Calculated properties

## baddeleyite-type hafnia, H_i–Va_O pair, on the O site with 4 Hf neighbours at a mean 2.20 Å, net spin 1 μB at charge 0 and 0 μB at charge -1, in a metastable form at charge 0
DFT-HSE06 results
remark: one charge is never the lowest (negative U); one vibration describes it poorly; such values missed their lab check
Huang Rhys factor (charge 0, from the geometry of charge -1): 32
effective phonon energy (charge 0, along the 0/-1 configuration coordinate): 48 meV
Huang Rhys factor (charge -1, from the geometry of charge 0): 25
effective phonon energy (charge -1, along the 0/-1 configuration coordinate): 42 meV

## Ga2O3 with an amorphous structure, O atom (bonded to 3 Ga; 2.90 Å from the defect) at an O vacancy (charge 0; the missing O was bonded to 3 Ga; nearest metals Ga at 1.4 Å, Ga at 1.7 Å, Ga at 2.3 Å, Ga at 3.3 Å and Ga at 3.4 Å)
DFT-r2SCAN results
remark: not checked against measurements; a learned potential made the glass; includes a lasting rearrangement of the glass; with the core hole its sign may differ
initial-state O 1s binding-energy shift (relative to its element's mean in the defect-free film): -0.28 eV
initial-state O 1s binding-energy shift (relative to the same atom without the defect): -0.63 eV

## acac elimination, SiCl2OC(CH3)(CHC(CH3)(O))* → acac* + SiCl2*, on Sc/Si-terminated ScSi(010) (c < a < b axis convention), acac: acetylacetonate
harmonic transition-state theory on optB88-vdW//rev-vdW-DF2 results
remark: the same calculation in rev-vdW-DF2 missed its lab check on barriers; the barrier may be too low, as DFT didn't follow the whole path
log10 of the forward rate constant in s⁻¹ (200 °C): 4.9
log10 of the forward rate constant in s⁻¹ (300 °C): 6.5
log10 of the forward rate constant in s⁻¹ (400 °C): 7.6
log10 of the backward rate constant in s⁻¹ (300 °C, per site at unit coverages): 1.0

## HfZrO4 in Pc, Pt on Hf's site, polar orthorhombic phase, Hf and Zr in alternate (001) planes, charge -4, atom: O with 1 Pt at 2.03 Å, 2 Zr at 2.06 to 2.57 Å, 1 Hf at 2.10 Å and 2 O at 2.52 to 2.53 Å, 2.0 Å from the defect
DFT-r2SCAN results
Bader charge of O (ground state): -1.20 e
change in the Bader charge of O (from the perfect crystal): 0.12 e

## zinc-blende aluminum arsenide in #216, bromine hopping between interstitial positions, path: the lowest for long-range travel, charge +1
DFT-HSE06 results
remark: not checked against measurements
lowest principal value of the saddle's elastic dipole less the ground state's orientation average (positive if it expands the crystal): -0.1 eV
middle principal value of the saddle's elastic dipole less the ground state's orientation average (positive if it expands the crystal): 0.1 eV
highest principal value of the saddle's elastic dipole less the ground state's orientation average (positive if it expands the crystal): 7.0 eV

## Ta-substituted ZnO (P63mc, Zn-site dopant fraction 6.25%, dopant concentration 2.6×10²¹ cm⁻³), periodic array of neutral dopants, at the undoped r2SCAN lattice, site symmetry 1, no spin-orbit coupling
TASK on r²SCAN geometries results
remark: not checked against measurements; the host is distorted throughout the cell; another form is close in energy, and other methods may prefer it; its carriers are neither clearly free nor bound
shift of the valence band edge on doping (aligned at the host's cores): -0.031 eV
spectral weight kept by the valence band edge: 52 %
share of the valence band edge on Ta: 0.1 %

## cation-deficient wurtzite Zn0.67Mg0.33O with 4.17% of cation sites vacant to compensate Si on 4.17% of cation sites, stress-free, one quasi-random Zn28Mg16Si2O48 cell, single domain
DFT-PBEsol results
remark: the same calculation in r2SCAN+rVV10 missed its lab check
piezoelectric constant d33: 16.7 pm/V
piezoelectric constant d31: -7.0 pm/V
piezoelectric constant d15: -10.9 pm/V
piezoelectric constant d33,f of a clamped film (along c): 9.00 pm/V

## interstitially incorporated Ti in amorphous HfAl2O5, charge +2, mean over cells' lowest sites
DFT-r2SCAN results
remark: a learned potential made the glass
Bader charge of Ti: 1.67 e
net spin moment: 1 μB

## amorphous In-Ga-Zn oxide (In:Ga:Zn = 1:2:1), Zn atom (bonded to 4 O; 2.89 Å from the defect) at an O vacancy (charge 0; the missing O was bonded to 1 In and 2 Ga; nearest metals Ga at 1.5 Å, Ga at 1.6 Å, In at 2.3 Å, Zn at 2.9 Å and Zn at 2.9 Å)
HSE06 on r²SCAN geometries results
remark: such values missed their lab check; a learned potential made the glass
quadrupole coupling C_Q of ⁶⁷Zn: 17.4 MHz

## H-covered Ge(001)-2×1, reaction Ga(CH3)3(g) + H* → Ga(CH3)2* + CH4(g) (exchange with a surface group; the two bonds swap partners) at a surface Sn atom next to Ge, 2.56 nm² cell
ωB97M-V//r²SCAN+rVV10 results
remark: not checked against measurements
activation barrier (from the adsorbed state): 1.09 eV
transition-state energy (relative to the separated reactants): 0.52 eV
reverse barrier (from the adsorbed products): 1.88 eV
overall barrier (largest rise from any state to a later one, desorption included): 1.09 eV

## amorphous In-Ga oxide (In:Ga = 1:5), O atom (neighbours Ga at 1.81 Å (which has 4 O), Ga at 1.82 Å (4 O), In at 2.13 Å (6 O)), defect-free, quenched sample 4
LAK ΔSCF on r²SCAN geometries results
remark: not checked against measurements; a learned potential made the glass
core-level O 1s binding-energy shift (relative to its element's mean in the defect-free film): -0.09 eV

## (CH3)2NNH2* → N(CH3)2* + NH2* over Ru(0001) precovered with acetylacetonate at 2.5 nm⁻², 1.59 nm² cell, acac: acetylacetonate
optB88-vdW//rev-vdW-DF2 results
remark: the same calculation in rev-vdW-DF2 missed its lab check on clean surfaces' barriers
activation barrier from the adsorbed reactant: 0.38 eV

## a single Au adatom at a B step (with a triangular microfacet) of Hf(0001)
RPBE results
remark: the same calculation in r2SCAN+rVV10 missed its lab check on barriers
hopping barrier on the upper terrace: 0.185 eV
hopping barrier along the step's foot: 0.319 eV
barrier for descending the step by exchange, from its upper edge: 0.779 eV
Ehrlich-Schwoebel barrier by exchange (descent saddle less terrace saddle): 0.648 eV

## reaction Ti(NH3)CpCl2* → Ti(NH3)CpCl* + Cl* on N/Ti-terminated TiN(100)
r²SCAN+rVV10//rev-vdW-DF2 results
remark: this method puts whole depositions too far uphill
reaction energy (each species adsorbed separately): -0.29 eV

## cubic SrTiO3 (Pm-3m) with Ta on 12.5% of the Ti sites (2.1×10²¹ cm⁻³), periodic array of neutral dopants, at the undoped r2SCAN lattice, no spin-orbit coupling
DFT-r2SCAN results
remark: not checked against measurements; forms that distort the whole host were lower
shift on doping of the lowest level into which the valence band edge splits: -0.321 eV
spectral weight of the lowest level into which the valence band edge splits: 27 %
shift on doping of the second-lowest level into which the valence band edge splits: -0.123 eV
spectral weight of the second-lowest level into which the valence band edge splits: 72 %

## a-In–Ga–Zn–O with cation ratio In:Ga:Zn = 5:1:6, Zn atom (bonded to 4 O; 3.31 Å from the defect) at an O vacancy holding two H (charge 0; as two H on metals; the missing O was bonded to 4 Zn; nearest metals Zn at 1.9 Å, Zn at 1.9 Å, Zn at 1.9 Å, Zn at 2.2 Å and Ga at 3.5 Å)
DFT-r2SCAN results
remark: not checked against measurements; a learned potential made the glass; with the core hole its sign may differ
initial-state Zn 1s binding-energy shift (relative to its element's mean in the defect-free film): 0.00 eV
initial-state Zn 1s binding-energy shift (relative to the same atom without the defect): -0.19 eV

## copper dialuminide in #140, point defect Ca_Al, rich limits set by the pure elements or spontaneous vacancies, ignoring other compounds
PBEsol on r²SCAN geometries results
remark: not checked against measurements
solution energy (Cu-rich, Ca from bulk Ca): -0.03 eV
solution energy (Al-rich, Ca from bulk Ca): 0.24 eV

## Ni2Si in Pnma, free-standing 0.47 nm diameter [100] nanowire, 8 atoms per repeat, as Ni5Si3
DFT-r2SCAN results
remark: magnetic here, unlike the bulk, perhaps spuriously; functionals differ widely on its moments
density of states at the Fermi level: 0.465 states/(eV atom)

## H substituting for O in amorphous HfO2 sandwiched between Ru(0001) electrodes, 9.0 Å from the electrode's outer plane at interface 1, in the amorphous HfO2, at a site bonded to 3 Hf, 10.5×10¹³ per cm²
DFT-HSE06 results
remark: one site in one model; includes another atom's leaving its site; includes a wider rearrangement of the stack; a lone defect's would differ; run without spin; not checked against measurements
formation energy at the electrode's Fermi level (against H2 molecules and O2 molecules): 2.83 eV

## gas-phase dissociative ionization e⁻ + SeCl(NHtBu) → Se(NHtBu)⁺ + Cl + 2 e⁻
ωB97M-V//ωB97X-D3(BJ) results
remark: not checked against measurements
thermochemical threshold energy at 0 K: 10.32 eV

## a 5-layer stack of MoSe2 in AbA BcB CaC BcB AbA stacking, sites lettered from the bottom, anions in capitals
optB86b-vdW results
remark: not checked against measurements
valence band maximum relative to the vacuum above: -5.117 eV
conduction band minimum relative to the vacuum above: -4.188 eV

## gas-phase dissociative ionization e⁻ + Si(NMe2)3(OiPr) → Si(NMe2)2(OiPr) + NMe2⁺ (rearranged) + 2 e⁻
ωB97M-V//ωB97X-D3(BJ) results
remark: not checked against measurements
thermochemical threshold energy at 0 K: 10.14 eV

## wurtzite gallium nitride in #186, point defect Ta_i, net spin 1 μB at charge +2 and 0 μB at charge +1, in a metastable form at charge +2
DD-r²SCAN results
remark: the same atoms are lower as another defect
transition level above valence band (+2/+1): 2.21 eV
transition level below conduction band (+2/+1): 1.48 eV

## gas-phase reaction MoH2Cp2 + Si(NH2)(OSiH3)3 → MoH(NHSi(OSiH3)3)Cp2 + H2, second reactant: a molecular model of an amino group on oxide; surface modeled: silicon oxynitride
transition-state theory with Eckart tunneling on r²SCAN-D4//ωB97X-D3(BJ) results
remark: not checked against measurements
log10 of the rate constant in cm³ molecule⁻¹ s⁻¹ (100 °C, high-pressure limit): -46.7
log10 of the rate constant in cm³ molecule⁻¹ s⁻¹ (200 °C, high-pressure limit): -40.6
log10 of the rate constant in cm³ molecule⁻¹ s⁻¹ (300 °C, high-pressure limit): -36.5
log10 of the rate constant in cm³ molecule⁻¹ s⁻¹ (400 °C, high-pressure limit): -33.6

## InGaZnO4 (space group R3m) doped with 1.4×10²¹ cm⁻³ Mn on 11.1% of the Zn sites, crystal with Ga and Zn in separate layers, periodic array of neutral dopants, at the undoped r2SCAN lattice, no spin-orbit coupling
TASK on r²SCAN geometries results
remark: not checked against measurements
shift of the conduction band edge on doping (aligned at the host's cores): 0.035 eV
spectral weight kept by the conduction band edge: 99 %
share of the conduction band edge on Mn: 0.8 %
spin splitting of the conduction band edge (minority minus majority): 0.055 eV

## ceria (cerium dioxide) in #225, point defect Sc_Ce, net spin 2 μB at charge +1 and 1 μB at charge 0
HISS results
remark: the same atoms are lower as another defect; the carrier changes its orbital on the way; such barriers missed their lab check, and real ones can be far lower
Marcus capture barrier (electron capture at charge +1): 0.63 eV
Marcus capture barrier (hole capture at charge 0): 0.00 eV

## aqueous [Ni(NH3)6]³⁺/²⁺ couple
ωB97M-V/SMD//B3LYP-D4 with 12 explicit outer waters results
remark: the method's mean absolute error on like measurements is 0.19 V
standard reduction potential vs SHE: 1.55 V

## amorphous In-Ga oxide (In:Ga = 1:1), O atom (bonded to 1 In and 2 Ga at 1.82 to 2.22 Å), defect-free, quenched sample 6
DFT-r2SCAN results
remark: such values missed their lab check; a learned potential made the glass
quadrupole coupling C_Q of ¹⁷O: 4.79 MHz
field-gradient asymmetry η: 0.71

## Si-O hydrolysis of Si(OH)3-OSn(OH)3(aq) by H2O (Sn silicate cluster), 3 further explicit waters, in pure water, associative path
PBE0-D3(BJ)/SMD//B3LYP-D4 results
remark: this method missed its lab check; in ωB97M-V/SMD it lies below a neighboring minimum, so is no barrier from that side; includes the metal's uptake of water; the metal may hold too few waters; forms with a further bridge, which can be much lower, were left out
Gibbs energy of the first transition state relative to the separated reactants (Si-O forms, 25 °C): 32.0 kJ/mol

## the aqueous cleavage of the Si-N bond of Si(NH2)2(OH)-NHSiH3 (a cluster model of silicon nitride) by acid hydrolysis with H3O⁺, 4 further explicit waters, etchant at 1 mol/L, associative path
LC-ωPBE-D3(BJ)/SMD//B3LYP-D4 results
remark: this method missed its lab check; probably overstates the barrier, as another protonated group would leave first; ωB97M-V's Si-N barriers are far below those from measured etch rates
Gibbs energy barrier at 25 °C (largest rise from the reactants or any minimum reached first): 59.5 kJ/mol
log10 of the Eyring rate per bond in s⁻¹ (25 °C, 1 mol/L of etchant): 2.4

## α-cristobalite SiO2(101) surface with 4.9 single silanol groups/nm², reaction La-O-H* + LaCp3 → La-O-La(C5H5)2* + CpH (next cycle's ligand exchange; following O-H* + LaCp3 → O-La(C5H5)2* + CpH and then O-La(C5H5)2* + H2O → O-La(C5H5)(OH)* + CpH and then O-La(C5H5)(OH)* + H2O → O-La(OH)2* + CpH; the grafted La is bonded to two O and two OH of the surface), 1.63 nm² cell
RPBE//r²SCAN+rVV10 results
remark: r2SCAN+rVV10 missed its lab check on barriers; a higher saddle may lie on the way; the reference surface relaxed to a lower form; the starting fragment isn't quite the equation's
activation barrier (from the adsorbed state): 1.14 eV
transition-state energy (relative to the separated reactants): 0.92 eV
reverse barrier (from the adsorbed products): 0.72 eV

## antipolar orthorhombic Hf0.5Zr0.5O2 (space group Pbca) in which yttrium substitutes for 3.12% of the cations and fluorine for 1.56% of the anions, stress-free, one quasi-random Zr16Hf15YO63F cell
r²SCAN+rVV10 results
remark: not checked against measurements
shortest edge of the pseudocubic cell: 5.023 Å
middle edge of the pseudocubic cell: 5.079 Å
longest edge of the pseudocubic cell: 5.247 Å